Computed values

Within r²SCAN, NiPb (P63/mmc) is found to have a shear modulus of 43 GPa and an E of 113 GPa.